Simulation summary

When Cs4Sn4BrCl11 (Pm) is calculated with r2SCAN+D3(BJ) (remark: doubtful: it includes the strain energy of another functional's geometry), the mixing enthalpy with respect to Pnma CsSnBr3 and Pnma CsSnCl3 is -0.769 meV per atom.
When Cs2Sn2Br5Cl (Pmc21) is calculated with PET-OMAD-S+D3(BJ) (machine-learned potential) (remark: doubtful: the cell and its end members may not have kept one structure), the mixing enthalpy with respect to Pnma CsSnBr3 and Pnma CsSnCl3 is 6.892 meV per atom.